Simulation summary

Within finite-field PBEsol, those unreacted Si-H bonds that were held in place (4 per cell) around the step Si-H* + SiMe3(NMe2) → Si-SiMe3* + HNMe2 on Si(111) with each topmost Si atom capped by a single H (in-plane cell area of 1.2 nm²) (remark: not checked against measurements; each bond is taken as a local mode) is found to have an integrated molar absorption coefficient summed over their IR stretching bands (before the step, field normal to the surface) of 46 km/mol.

One impact of a neutral 25 eV Ar atom on Si0.5Ge0.5(100)-(2×1), with one Cl on each dimer atom (incident along the normal, aimed at a point 0.1 Å from the highest Si atom, on a line that passes 0.64 Å from Cl 1.9 Å above the top and 0.10 Å from Si at the top, slab at 0 K, at the moment of the greatest force on the projectile) was studied in RPBE on r2SCAN geometries (remark: not checked against measurements; one trajectory, not a mean), where its potential energy V (zero for the slab at rest with the projectile far away) equals 11.70 eV.

The etch step (*Si)3CH + F(g) → (*Si)3C• + HF(g) (F• taking H) on H-terminated 4H-SiC(0001̄), one H per top C atom (surface area of 0.98 nm² per cell) was studied in RPBE//r2SCAN+rVV10 (remark: r2SCAN+rVV10 missed its lab check on barriers; no saddle was found; on the hexagonally stacked one of this polytype's two terraces; semilocal DFT tends to lower or remove radicals' barriers; the barrier from the intact adsorbed state is unknown), where its overall activation barrier including product desorption (maximum energy increase from any state to a subsequent one) equals 0.27 eV.

Within HSE06 on r2SCAN geometries, a Ga atom (bonded to 5 O; 3.93 Å from the defect) at an O vacancy holding one H (charge +1; as H on metal; the missing O was bonded to 1 In and 2 Ga; nearest metals Ga at 1.7 Å, In at 2.2 Å, Ga at 2.8 Å, Ga at 3.0 Å and Ga at 3.3 Å) in a-In-Ga-O (cation ratio In:Ga = 1:5) (remark: such values missed their lab check; a learned potential made the glass; includes a lasting rearrangement of the glass) is found to have a gallium-71 quadrupolar coupling C_Q of 17.4 MHz.

An O atom (bonded to 1 Ga and 2 Zn; 1.80 Å from the defect) at interstitial H (charge -1; as a hydroxyl; nearest metals Zn at 2.5 Å, Zn at 2.6 Å, Ga at 2.7 Å, In at 2.9 Å and Zn at 3.0 Å) in a-InGaZnO (In:Ga:Zn = 1:1:2) was studied in HSE06 on r2SCAN geometries (remark: such values missed their lab check; a learned potential made the glass; metals trap two of the electrons, and in HSE06 such forms are almost never as stable as charge +1; includes a lasting rearrangement of the glass), where its ¹⁷O QCC (C_Q) equals -4.06 MHz.

The reaction N-Si(SiCl3)Cl2* + NH2 → N-Si(SiCl3)Cl(NH2)* + Cl (ligand's substitution by a radical; following N-H* + Si2Cl6 → N-Si(SiCl3)Cl2* + HCl; the grafted Si is bonded to one NH of the surface; SiCl3 = trichlorosilyl) on NH₂/NH-terminated β-Si₃N₄(0001) (6.0 and 6.0 nm⁻², respectively) (in-plane supercell area of 1.50 nm²) was studied in RPBE//r2SCAN+rVV10 (remark: not checked against measurements; a barrierless path may exist; a state is metallic, and so sensitive to the k-mesh), where its backward barrier, taken as the largest minimum-to-saddle rise equals 1.50 eV and its overall E_a (max. rise from any state to a later state, incl. desorption) equals 0.97 eV.

Within DFT-PBEsol, a 3-atom Nb cluster on bare ZrN(100) (lowest form found, unreacted with the surface) (remark: the same calculation in r2SCAN+rVV10 missed its lab check; the program warned about an electronic state) is found to have an energy released per atom on forming the adsorbed cluster from free gas-phase atoms (positive if exothermic) of 5.79 eV.

Within r2SCAN+rVV10, the reaction Y-O-H* + Zr(NMe2)4 → Y-O-Zr(NMe2)3* + HNMe2 (next cycle's ligand exchange; following O-H* + YCp3 → O-Y(C5H5)2* + CpH and then O-Y(C5H5)2* + H2O → O-Y(C5H5)(OH)* + CpH and then O-Y(C5H5)(OH)* + H2O → O-Y(OH)2* + CpH; the grafted Y is bonded to three O and one OH of the surface) on α-cristobalite SiO2(101) with 4.9 single silanols per nm² (1.63 nm² cell) (remark: this method missed its lab check on barriers; a barrierless path may exist; a lower path may exist; a surface group had already gained or lost an atom, unlike in the equation; the starting fragment isn't quite the equation's) is found to have an E_act (adsorbed reactants → TS) of 0.48 eV, a relative energy of the TS (separated reactants = 0) of -1.56 eV, a ΔE‡_rev (adsorbed products → TS) of 0.89 eV and an overall E_a (max. rise from any state to a later state, incl. desorption) of 0.98 eV.

Ti on Hf's site next to interstitial H in monoclinic HfO2 in P21/c (net spin 1 μB at charge 0 and 0 μB at charge -1, in a metastable form at charge 0) was studied in HISS (remark: one charge is never the lowest (negative U); a lower electronic state was found; the host also self-traps holes; such values missed their lab check), where its photon energy of vertical emission on hole capture at charge -1, if radiative equals 1.45 eV.

a bilayer of MoSSe (Se-Mo-S from the bottom) on MoSSe (S-Mo-Se from the bottom) in AbA BcB stacking (at +2% biaxial strain, sites lettered from the bottom, anions in capitals) was studied in r2SCAN+rVV10 (remark: not checked against measurements), where its vertical distance between the nearest atomic planes of adjacent layers equals 3.275 angstrom, its dipole potential step (upper vacuum relative to lower vacuum) equals -42.7 mV, its rigid-layer shear mode frequency equals 17.9 cm^-1, its interlayer breathing mode frequency in the rigid-layer approximation equals 31.1 cm^-1, its VB1–VB2 splitting at K equals 48 meV and its electrostatic potential offset Δφ of the upper layer relative to the lower (averaged over atomic positions) equals -41.0 mV.

Within hybrid DFT (HSE06), Mg on Al's site next to interstitial H in theta-Al2O3 in C2/m (charge -1, spin 1/2, on the Al site with 6 O at a mean 1.93 Å, about C1 symmetry, nucleus: O with 3 Al at 1.78 to 1.87 Å, 2.25 Å from the atom with the most spin) (remark: this charge is never the stable one) is found to have a ¹⁷O HFC principal value A_ii (lowest in magnitude) of -34.8 MHz, an intermediate-magnitude principal value of the ¹⁷O hyperfine tensor of -34.9 MHz, a ¹⁷O principal hyperfine coupling constant (largest in magnitude) of -54.8 MHz and a core correction A_1c to the ¹⁷O Fermi-contact hyperfine coupling of 4.56 MHz.

the reaction cyclo[CH2CHCHCHCHCHCHCH]* → cyclo[CHCHCHCHCHCHCHCH]* + H* on Al/Cu-terminated η2-CuAl(001) (axes b < c < a) was studied in harmonic transition-state theory on rev-vdW-DF2 (remark: this method missed its lab check on barriers), where its log10(k_1/s⁻¹), forward step, T = 200 °C equals 5.6, its log10(k_1/s⁻¹), forward step, T = 300 °C equals 7.0, its log10(k_1/s⁻¹), forward step, T = 400 °C equals 8.1 and its log10 k_b (s⁻¹ per site, unit coverages) at 300 °C equals 4.1.

A C atom (in C4H13N2OTi; bonded to 3 H and N; one of 4 alike) of the adsorbed product of the step O-Ti(NMe2)3* + H2O → O-Ti(NMe2)2(OH)* + HNMe2 (earlier: Ti(NMe2)4 binds at O-H and loses NMe2 as HNMe2) on a-InGaZnO₄ functionalized with OH at 6.9 groups/nm² (at a coverage of 0.86/nm²) was studied in HSE06 ΔSCF on r2SCAN+rVV10 geometries (remark: its lab check passed, but had no case like this; one small patch, and a learned potential made the glass; the surface is metastable, as it has a lower form; the product may have lower forms), where its C 1s BE (vs. E_vac of the adsorbate-free surface, one-point calibration to experiment) equals 290.55 eV.

Within hybrid DFT (HSE06), an O vacancy near the interface of SiO2 on relaxed Si0.25Ge0.75(001) (1.6 Å into the amorphous SiO2 from interface 2, at a site bonded to 2 Si) (remark: one site in one model; shallow levels aren't counted) is found to have an equilibrium defect charge state across the full band gap of Si₀.₂₅Ge₀.₇₅ of 0.00 e.

Ni diffusion by exchange with a vacancy in hexagonal hafnium in P6₃/mmc, No. 194 (on the Hf sublattice, in a pair with one Hf vacancy) was studied in RPBE on r2SCAN geometries (remark: the same calculation in r2SCAN missed its lab check on differences between solutes), where its diffusion activation energy at the equilibrium vacancy concentration equals 2.78 eV and its E_a for diffusion at constant c_v equals 0.53 eV.

The reaction Ge-O + HBr → Ge-Br + H-O of one molecule with one Ge-O bond in a-GeO₂ (one site picked for a low-lying product, d(Ge–O) = 1.74 Å, ∠Ge–O–Ge = 136°, attacked Ge bound to 4 O, leaving O to 2 Ge) was studied in PBE0-D3(BJ) on r2SCAN+rVV10 geometries (remark: not checked against measurements; a learned potential made the glass), where its energy of the molecular precursor state relative to the gas-phase molecule plus the empty glass equals -0.44 eV.

The point defect Auᵢ in monoclinic Al₇BN₈ in Cm, No. 8 (alloy with an ordered atomic arrangement) was studied in DD-RSH-CAM (remark: a lower state may be missing; a further charge may be stable; this method missed its lab check), where its q_max (stable charge states) equals 3 e.

Within ωB97X-D3(BJ), the gas-phase ligand exchange TaH3Br2 + SiH4 → TaH4Br + SiH3Br is found to have a ΔS‡(298 K, 1 bar) relative to separated reactants on the singlet surface of -164.9 J/(mol K) and a zero-point vibrational energy contribution to the enthalpy of activation from separated reactants along the singlet path of 14.9 kJ mol⁻¹.

An O atom (neighbours Ga at 1.81 Å (which has 4 O), Ga at 1.83 Å (4 O), Zn at 2.01 Å (4 O)) in amorphous Ga-Zn oxide (Ga:Zn = 1:2) (defect-free, quenched sample 3, 1 eV broadening, energy scale calibrated to ZnO's measured peak) was studied in r2SCAN with half a core hole (remark: not checked against measurements; a learned potential made the glass), where its peak absorption cross section at the oxygen K edge (1st peak out of 2) equals 1.17 Mb and its σ_peak (O K-edge, 2nd of 2 peaks) equals 1.14 Mb.

one Y atom on free-standing monolayer h-BN with a Stone-Wales defect (where it lands from above) was studied in r2SCAN+rVV10 (remark: this method missed its lab check; the atom heals the defect), where its z − z_mid, with z_mid the mid-plane of the sheet equals 1.95 angstrom.

An O atom (of a hydroxyl; neighbours Zn at 1.92 Å (which has 4 O), Zn at 2.04 Å (4 O), In at 2.35 Å (6 O); H at 1.000 Å; 1.0 Å from the defect) at interstitial H (charge -1; as a hydroxyl; nearest metals Zn at 2.3 Å, Zn at 2.4 Å, In at 2.8 Å, Zn at 3.0 Å and In at 3.0 Å) in a-In-Zn-O (cation ratio In:Zn = 1:2) was studied in DFT (r2SCAN) (remark: not checked against measurements; a learned potential made the glass; it may ionize in a larger cell; metals trap two of the electrons, and in HSE06 such forms are almost never as stable as charge +1; without the cell's charged background, about 0.2 eV higher per unit of positive charge; with the core hole its sign may differ), where its initial-state O 1s core-level shift (CLS) from the mean O binding energy in the defect-free film equals 0.66 eV and its O 1s BE shift (initial state only, same atom, defective minus pristine) equals 0.80 eV.

Within r2SCAN+rVV10, the reaction P-O + H2S → P-SH + H-O of one molecule with one P-O bond in borophosphosilicate glass with three B and two P to 14 Si (modelled as Si28B6P4O75) (at one 1.57 Å bond picked for a low transition state and for a low product, with the attacked P bonded to 4 O, and the leaving O to 1 P and 1 Si at an angle of 151° to the bond) (remark: not checked against measurements; the glass is a bond-switching model) is found to have an energy of the molecular precursor state relative to the gas-phase molecule plus the empty glass of -0.33 eV.

the reaction Al(acac)Cl2* → AlCl2* + acac* on Al/Cu-terminated θ-CuAl2(101) (acac: acetylacetonate) was studied in rev-vdW-DF2 (remark: this method missed its lab check; DFT didn't follow the whole path), where its intrinsic activation energy of the surface step, from the adsorbed reactant equals 0.37 eV and its E_TS relative to the gas-phase reactant equals -0.73 eV.

Ru randomly substituted for Al in cubic scandium trialuminide in Pm3̄m, No. 221 (defect-to-lattice-site ratio 12.0:100, corresponding to 16% of the aluminum positions) was studied in DFT-PBEsol, where its minimum Ru–Ru nearest-neighbor distance equals 2.88 angstrom, its smallest separation between any ruthenium atom and its nearest scandium neighbour equals 2.63 angstrom, its smallest separation between any ruthenium atom and its nearest aluminum neighbour equals 2.58 angstrom, its minimum Sc–Sc nearest-neighbor distance equals 3.64 angstrom, its smallest separation between any scandium atom and its nearest aluminum neighbour equals 2.72 angstrom and its minimum Al–Al nearest-neighbor distance equals 2.66 angstrom.